Computed values

formula, space group, case, method, remark, heat of formation [eV/atom]
BaSb2O6, P-31m, -, r2SCAN, -, -2.1
Ag1 Bi1 Cs2, Cmcm, -, r2SCAN, doubtful: it includes the strain energy of another functional's geometry, -0.4
Nb1 S6 Sn2, P-3m1, -, PBE+D3(BJ), -, -0.7
In2GaSe3, -, sheet, PBE+D3, doubtful: it includes the strain energy of another functional's geometry, -0.5